Calculated properties

At the DFT (r2SCAN) level, an aluminum adatom on the (100) face of fcc aluminum (in a larger cell of 175 sites, ideal cut) (remark: not checked against measurements) shows an energy of formation relative to the bulk of 0.53 eV.
According to B2GP-PLYP-D3(BJ)//ωB97X-D3(BJ), the gas-phase ion-pair formation e⁻ + PMe2(NCO) → PMe2⁺ + NCO⁻ + e⁻ (remark: not checked against measurements) has a thermochemical reaction threshold ΔE(0 K) of 8.27 eV.
According to HSE06 on r2SCAN geometries, an In atom (bonded to 6 O; 3.61 Å from the defect) at interstitial H (charge -1; as a hydroxyl; nearest metals Ga at 2.5 Å, Zn at 2.6 Å, Zn at 2.6 Å, In at 2.6 Å and Zn at 2.7 Å) in amorphous InGaZnO_x (In/Ga/Zn molar ratio 1/1/4) (remark: such values missed their lab check, which had only other elements; a learned potential made the glass; it may ionize in a larger cell; metals trap two of the electrons, and in HSE06 such forms are almost never as stable as charge +1) has a ¹¹⁵In C_Q of 260 MHz.
According to rev-vdW-DF2, CH<sub>2</sub>OH(a) → CH<sub>2</sub>(a) + OH(a) on the ruthenium (10-15) surface (remark: this method missed its lab check) has a transition-state energy relative to the adsorbed reactant of 0.55 eV.